First-principles data

Compound	Symmetry	Case	Method	Calculated energy separation between the highest filled and lowest empty states [eV]
Pb2HfTiO6	P4mm	neutral Hf vacancy, 40-atom cell	HSE06	1.713
Cd6Se5Te	P3m1	-	PBEsol+D3	0.064